Simulation summary

## CH$_2$CH* fragmentation step giving CH$_2$* + CH* on an Ru(0001) slab
harmonic transition-state theory on r2SCAN+rVV10//rev-vdW-DF2 results
remark: the same calculation in rev-vdW-DF2 missed its lab check on barriers
log10 of the forward rate constant in s⁻¹ at 200 °C: 2.9
log10 of the forward rate constant in s⁻¹ at 300 °C: 4.8
log10 of the forward rate constant in s⁻¹ at 400 °C: 6.1
log10(k$_{rev}$/s⁻¹) at 300 °C, per site at unit coverages: -0.3

## ALD surface step BH$_3$* + Cl* → BH$_2$* + HCl* on Mo(110) with 5.3 nm⁻² of preadsorbed Cl, 1.12 nm² cell
harmonic transition-state theory on r2SCAN+rVV10//rev-vdW-DF2 results
remark: the same calculation in rev-vdW-DF2 missed its lab check on clean surfaces' barriers; the layer rearranges into a higher form than its reference, and a lower one may exist
log10(k$_f$/s⁻¹) at 200 °C, per site at unit coverages: -7.6
log10(k$_f$/s⁻¹) at 300 °C, per site at unit coverages: -3.7
log10(k$_f$/s⁻¹) at 400 °C, per site at unit coverages: -1.0

## step in which adsorbed BH$_3$ and adsorbed Cl react to give adsorbed BH$_2$ and adsorbed HCl on Ir(111)
harmonic transition-state theory on RPBE//rev-vdW-DF2 results
remark: only an estimate, as no saddle converged
log10(k$_f$/s⁻¹) at 200 °C, per site at unit coverages: 4.3
log10(k$_f$/s⁻¹) at 300 °C, per site at unit coverages: 6.0
log10(k$_f$/s⁻¹) at 400 °C, per site at unit coverages: 7.1
log10(k$_{rev}$/s⁻¹) at 300 °C, per site at unit coverages: 12.5

## OH* → H* + O* on CH$_3$C-precovered Rh(111) (6.0 CH$_3$C/nm²), 1.01 nm² cell
harmonic transition-state theory on rev-vdW-DF2 results
remark: this method missed its lab check on clean surfaces' barriers
log10 of the forward rate constant in s⁻¹ at 200 °C: 4.8
log10 of the forward rate constant in s⁻¹ at 300 °C: 6.3
log10 of the forward rate constant in s⁻¹ at 400 °C: 7.3
log10(k$_{rev}$/s⁻¹) at 300 °C, per site at unit coverages: 3.9